DFT results

Calculations on strontium pyrophosphate [C2/m] with DFT (PBEsol) yield a mean separation ⟨d⟩ between strontium and its 6 closest neighbors of 2.491 angstrom.